First-principles data

Within SevenNet-0 (machine-learned potential), the VNb2Ti (110) surface [F-43m, #216] (4.5 Å film) is found to have a γ_surf of 2.1 J m-2.